Simulation summary

When NiNTe [Immm] is calculated with r2SCAN+rVV10, the shortest N–N bond length is 1.10 angstrom and the Ni–Te nearest-neighbor distance is 2.47 angstrom.
We ran r2SCAN on Ca2RhTaO6 [P21/c] and found that its Ta–O nearest-neighbor distance is 1.98 angstrom, its Rh–O nearest-neighbor distance is 2.04 angstrom and its Ca–O nearest-neighbor distance is 2.32 angstrom.
When Y3CoIn3Si2 [P-62m] is calculated with r2SCAN, the Co–In nearest-neighbor distance is 2.75 angstrom, the In–Si nearest-neighbor distance is 2.78 angstrom and the Y–Co nearest-neighbor distance is 2.90 angstrom.
When ordered Cs0.5Rb0.5CaSb [P4mm] is calculated with r2SCAN+rVV10, the Ca–Sb nearest-neighbor distance is 3.15 angstrom, the Cs–Sb nearest-neighbor distance is 3.80 angstrom and the Rb–Sb nearest-neighbor distance is 3.82 angstrom.
We ran r2SCAN on PrFe4B4 [P42/n] and found that its shortest B–B bond length is 1.75 angstrom, its Fe–B nearest-neighbor distance is 2.02 angstrom and its Pr–B nearest-neighbor distance is 2.80 angstrom.
We ran r2SCAN on Ni3Cu3Zn [P63/m] and found that its shortest Ni–Ni bond length is 2.45 angstrom, its Ni–Cu nearest-neighbor distance is 2.47 angstrom and its Cu–Zn nearest-neighbor distance is 2.50 angstrom.
We ran r2SCAN+U on Sr3AcV2O8 [C2] and found that its V–O nearest-neighbor distance is 1.86 angstrom, its Ac–O nearest-neighbor distance is 2.46 angstrom and its Sr–O nearest-neighbor distance is 2.49 angstrom.
When Zr2FePt3Si4 [P-4m2] is calculated with r2SCAN, the Pt–Si nearest-neighbor distance is 2.38 angstrom, the Fe–Si nearest-neighbor distance is 2.40 angstrom and the Zr–Si nearest-neighbor distance is 2.84 angstrom.